Formula	Case	Functional	Remark	Relative energy of the transition state (zero: separated neutral site and HF gas molecule) [eV]
regular Al-O bond near the interface of amorphous Al$_2$O$_3$ on monolayer WSe$_2$	1.8 Å into the amorphous Al2O3 from interface 1, total charge 0, reaction: among the atoms of Al-O + HF, a step that breaks Al-O and O-H and forms Al-F and O-H	RPBE	one path at one site in one model; a more direct path may be much lower; may include a change elsewhere in the stack; the top is that of the reactants' approach, before the bond breaks; not checked against measurements	0.06